{"formula": "BaO2(001) with an InAs(100) overlayer", "xc": "r2SCAN+rVV10", "W_sep [J/m^2]": 0.47, "shortest interatomic distance across the interface [Å]": 2.43, "interface dipole (ID) [eV]": 1.15}
{"formula": "Sn(100) on SrO(110) (rock salt structure)", "xc": "r2SCAN+rVV10", "remark": "this method failed a lab check: a work of adhesion's change between two substrates", "W_sep [J/m^2]": 1.19, "work of adhesion (capped at twice the metal surface energy) [J/m^2]": 1.19, "contact angle (CA) [degrees]": 0}